crystal & case & method & remark & reactive chemisorption energy, gas-phase reference (negative = exothermic) [eV] \\
\hline
C2F4 on α-cristobalite SiO2(101) with 4.9 single silanols per nm² & coverage 0.61 per nm², reacted: C2HOF4 (with OH from the surface, on Si) & ωB97M-V//r2SCAN+rVV10 & the same calculation in r2SCAN+rVV10 missed its lab check; other products may be lower & -0.77 \\
SOCl2 adsorbed on clean Si(100)-(2×2), primitive cell, buckled dimers & coverage 0.85 per nm², reacted: split into SO (on Si) and 2 × Cl (on Si), 2 S-Cl bonds opened & HSE06-D3//r2SCAN+rVV10 & the same calculation in r2SCAN+rVV10 missed its lab check; other products may be lower & -6.93 \\